Calculated properties

r2SCAN meta-GGA gives RhSi2 (111) (Fm-3m, #225) a surface energy γ of 1.14 J/m^2.